Computed values

HSEsol run on K2LiScAs2 (space group Ibam) finished: atomic volume = 26.6 A^3/atom